Computed values

| Compound | Space group | System | Method | Result |
|---|---|---|---|---|
| AgY | Pm-3m | (110) surface, 10.1 Å film | PBEsol | DOS within ~0.2 eV of EF 0.845 states/eV per atom |
| tetragonal Ni2RuSi6 (1 0 0) surface | I4/mmm, tetragonal | film thickness 7.8 Å | r2SCAN | DOS within ~0.2 eV of EF 0.397 states/eV per atom |
| orthorhombic Ni2Ge (0 0 1) surface | Pnma, orthorhombic | film thickness 14.5 Å | PBE | DOS within ~0.2 eV of EF 0.552 states/eV per atom |
| B2 InRh | - | - | PBEsol | DOS within ~0.2 eV of EF 0.552 states/eV per atom; Fermi-surface average of vF 3.834 10⁵ m/s |
| hexagonal Re2Hf (10-10) surface | P6_3/mmc, hexagonal | film thickness 13.6 Å | PBEsol | DOS within ~0.2 eV of EF 0.768 states/eV per atom |
| trigonal In2NP | P3m1, trigonal | - | PBEsol+D3(BJ) | DOS within ~0.2 eV of EF 0.123 states/eV per atom |
| PtNiGeSi | P4mm | (110) surface, 9.4 Å film | PBE | DOS within ~0.2 eV of EF 0.243 states/eV per atom |
| FeTe2 | - | (010) surface slab, about 9 Å thick, with selenium in place of the outermost tellurium | r2SCAN+rVV10 | DOS within ~0.2 eV of EF 0.562 states/eV per atom; DOS spin polarization near EF 15.15 %; largest atomic spin magnetic moment 2.460 Bohr magnetons |